DFT results

1. SrCaZr10Bi2N5 (P-4m2): r2SCAN atomic volume 19.5 Å³/atom